Calculated properties

According to r²SCAN+rVV10 with HSE06 band edges, the MnTe(0001)/AlAs(111)A heterointerface has a valence band step from the substrate to the film of 1.51 eV and a conduction band step from the substrate to the film of 0.596 eV.